Computed values

3R-WS2 (R3m, #160), -4.5% (0001) biaxial strain
functional: PBE+D3(BJ)
energy relative to the unstrained cell: 73.68 meV/atom
mean in-plane stress, positive in tension: -16.11 GPa

In2AlGaN4 (P3m1, #156), -0.8% strain applied along the [11-20] axis
functional: SevenNet-l3i5 (machine-learned potential)
energy relative to the unstrained cell: 0.497 meV/atom
uniaxial stress, positive in tension: -1.466 GPa

Sc3InGaN5 (I4mm, #107), uniaxially strained by +1% along [001], zero transverse strain
functional: DFT (PBEsol)
energy relative to the unstrained cell: 0.954 meV/atom
uniaxial stress, positive in tension: 3.109 GPa

MgCuP (Pnma, #62), shear strain of +4.5% between the [100] and [001] directions
functional: PET-MAD-S 1.6 (machine-learned potential)
energy relative to the unstrained cell: 4.794 meV/atom
shear stress: 2.339 GPa

Sn2GeSi3N8 (Pm, #6), -1% (001) biaxial strain
functional: DFT (PBEsol)
energy relative to the unstrained cell: 2.074 meV/atom
mean in-plane stress, positive in tension: -2.530 GPa

NbMoPt2 (Pm, #6), -2% (001) biaxial strain
functional: MACE-MPA-0 (machine-learned potential)
energy relative to the unstrained cell: 13.83 meV/atom
mean in-plane stress, positive in tension: -6.912 GPa

Zn5Ga (P-6m2, #187), -4.5% strain applied along the [1-100] axis
functional: PET-MAD-S 1.6 (machine-learned potential)
energy relative to the unstrained cell: 6.805 meV/atom
uniaxial stress, positive in tension: -3.790 GPa

Ba3PbNb2O9 (P63/mmc), -0.5% biaxial strain in the (0001) plane
functional: DFT (PBEsol)
energy relative to the unstrained cell: 0.488 meV/atom
mean in-plane stress, positive in tension: -0.863 GPa

MgZnO2 (R3m, #160), -4.5% (0001) biaxial strain
functional: PET-MAD-S 1.6+D3(BJ) (machine-learned potential)
energy relative to the unstrained cell: 40.35 meV/atom
mean in-plane stress, positive in tension: -12.84 GPa

CsPbI3 (I4/mcm, #140), uniaxially strained by +3.6% along [100], zero transverse strain
functional: SevenNet-l3i5 (machine-learned potential)
energy relative to the unstrained cell: 3.302 meV/atom
uniaxial stress, positive in tension: 0.587 GPa

Sr4ZrTi3O12 (Pmmm, #47), +1% (010) biaxial strain, out-of-plane dimension fixed
functional: PET-MAD-S 1.6 (machine-learned potential)
energy relative to the unstrained cell: 3.223 meV/atom
mean in-plane stress, positive in tension: 3.979 GPa

Al2NAs (Pmn21), +2% uniaxial strain along [100]
functional: PET-MAD-S 1.6 (machine-learned potential)
energy relative to the unstrained cell: 2.734 meV/atom
uniaxial stress, positive in tension: 2.813 GPa

PdPtCo2O4 (C2/m, #12), +1% (010) biaxial strain
functional: DFT (LDA)
remark: doubtful
energy relative to the unstrained cell: 3.058 meV/atom

AlPS4 (P-42c, #112), +2% (001) biaxial strain
functional: PBE+D3(BJ)
energy relative to the unstrained cell: 3.271 meV/atom
mean in-plane stress, positive in tension: 1.132 GPa

tetragonal VIr, +1.5% (001) biaxial strain
functional: revPBE
remark: doubtful
energy relative to the unstrained cell: 7.584 meV/atom

Hf2Ti2CN3 (R-3m, #166), +3% strain applied along the [0001] axis
functional: SevenNet-l3i5 (machine-learned potential)
energy relative to the unstrained cell: 9.957 meV/atom
uniaxial stress, positive in tension: 9.769 GPa

alpha-quartz SiO2 (P3121, #152), -1% (0001) biaxial strain
functional: PET-OMat-S (machine-learned potential)
energy relative to the unstrained cell: 0.793 meV/atom
mean in-plane stress, positive in tension: -0.987 GPa

Ta2MoCo9 (R-3m), +1.6% uniaxial strain along [0001]
functional: PET-OMat-S (machine-learned potential)
energy relative to the unstrained cell: 3.414 meV/atom
uniaxial stress, positive in tension: 5.675 GPa

Ge3SiO8 (P2, #3), +1% (001) biaxial strain
functional: PET-OMat-S (machine-learned potential)
energy relative to the unstrained cell: 2.399 meV/atom
mean in-plane stress, positive in tension: 4.126 GPa

AlGaN2 (P4/mmm, #123), uniaxially strained by +1% along [110], zero transverse strain
functional: PET-OMat-S+D3(BJ) (machine-learned potential)
energy relative to the unstrained cell: 1.058 meV/atom
uniaxial stress, positive in tension: 3.731 GPa

GeBi2Sb2Te7 (P-3m1, #164), -3% strain applied along the [11-20] axis
functional: rev-vdW-DF2
energy relative to the unstrained cell: 5.107 meV/atom
uniaxial stress, positive in tension: -1.683 GPa

ZnTiO3 (Pna21, #33), -1.5% (001) biaxial strain
functional: DFT (PBE)
energy relative to the unstrained cell: 2.920 meV/atom
mean in-plane stress, positive in tension: -3.139 GPa

Li2Ag3In3 (Cm, #8), -1.5% (001) biaxial strain
functional: PBE+D3(BJ)
energy relative to the unstrained cell: 3.211 meV/atom
mean in-plane stress, positive in tension: -1.960 GPa

Co2Ni2Cu (R-3m, #166), -1.5% (0001) biaxial strain
functional: PET-OMat-S (machine-learned potential)
energy relative to the unstrained cell: 6.721 meV/atom
mean in-plane stress, positive in tension: -6.767 GPa